Computed values

According to PBE, hafnium germanate (I-4m2) (on the lattice of HfTiO4) has a modulus of rigidity (Hill average) of 59.43 GPa, a VRH-averaged elastic modulus E of 157.6 GPa, a C11 of 264.8 GPa, a C12 of 76.08 GPa and a C13 of 111.7 GPa.
According to PBEsol, HgBe3S2Te2 (P3m1) has a me* of 0.23 m_e.
According to PBE, Ti2NbMo3 (Cmmm) (-1.2% biaxial strain in the (001) plane) has a calculated electronic band gap of 0.00 eV.
According to rVV10, CdGe2Cl6 (P-3m1) has a hole effective mass mh* harmonically averaged over directions of 2.312 m_e, a modulus of rigidity (Hill average) of 10.43 GPa, a VRH-averaged elastic modulus E of 27.21 GPa, a C11 of 49.81 GPa and a C12 of 19.44 GPa.